Computed values

Q: What does r²SCAN+U give for Ba$_{2}$MnO$_{3}$(10$\bar{1}$) surface in C2/c, #15 (BaMn termination above BaO$_{2}$)?
A: The surface energy per unit area is 0.6 J/m^2.

Task: estimate the r²SCAN result for Y$_{3}$Ni$_{6}$Ga$_{2}$(211) surface in Im$\bar{3}$m, #229 (a half layer of Ga termination above Y).
Answer: surface energy per unit area 1.7 J/m^2

Task: estimate the r²SCAN result for the (001) surface of Y3Ni4B4C3 in I4/mmm (ending in YC over B, 2 Ni, B, YC and B).
Answer: surface energy per unit area 1.4 J/m^2

Q: What does r²SCAN give for the (110) surface of V6PtGa in Pm-3 (ending in half a plane of V over 2 V and PtGa)?
A: The surface energy per unit area is 2.7 J/m^2.

Task: estimate the r²SCAN result for URhIn(10$\bar{1}$0) surface in P$\bar{6}$2m, #189 (U termination above Rh).
Answer: surface energy per unit area 1.2 J/m^2

Q: What does r²SCAN give for CuIrO$_{4}$(110) surface in Cmmm, #65 (a half layer of Cu termination above O)?
A: The surface energy per unit area is 1.2 J/m^2.

Q: What does r²SCAN+rVV10 give for Se$_{2}$O$_{5}$(10$\bar{1}$) surface in P2$_{1}$/c, #14 (a half layer of O termination above O, O, SeO, a half layer of O and Se)?
A: The surface energy per unit area is 0.2 J/m^2.

Task: estimate the r²SCAN+rVV10 result for the (100) surface plane of tiemannite (HgSe) (a half layer of Hg termination above Se).
Answer: surface energy per unit area 0.2 J/m^2

Task: estimate the r²SCAN result for Y$_{2}$(CN$_{2}$)$_{3}$(110) surface in C2/m, #12 (CN$_{2}$ termination above Y).
Answer: surface energy per unit area 0.7 J/m^2

Task: estimate the r²SCAN result for the (10$\bar{1}$1) surface plane of sudburyite (PdSb) in P6$_{3}$/mmc, #194 (a half layer of Pd termination above Sb).
Answer: surface energy per unit area 0.8 J/m^2

Q: What does r²SCAN give for the (001) surface of Na4MgGe2Se6 in C2 (ending in half a plane of Na over Se)?
A: The surface energy per unit area is 0.4 J/m^2.

Q: What does r²SCAN+rVV10 give for Ba$_{2}$PdP$_{3}$(001) surface in P2$_{1}$/c, #14 (Ba termination above 2 P)?
A: The surface energy per unit area is 0.6 J/m^2.

Task: estimate the r²SCAN result for the (10$\bar{1}$1) surface plane of Y$_{2}$O$_{2}$(CN$_{2}$) in P6$_{3}$/mmc, #194 (O termination above N).
Answer: surface energy per unit area 1.1 J/m^2

Task: estimate the r²SCAN result for fluorite-type PtSn$_{2}$(110) surface in Fm$\bar{3}$m, #225 (PtSn$_{2}$ termination above PtSn$_{2}$).
Answer: surface energy per unit area 0.7 J/m^2

Q: What does r²SCAN give for Cu$_{3}$(AsO$_{4}$)$_{2}$(001) surface in P$\bar{1}$, #2 (2 O termination above Cu)?
A: The surface energy per unit area is 0.6 J/m^2.

Task: estimate the r²SCAN result for Sc$_{4}$BiS$_{2}$(100) surface in Cmcm, #63 (Sc$_{4}$BiS$_{2}$ termination above Sc$_{4}$BiS$_{2}$).
Answer: surface energy per unit area 1.2 J/m^2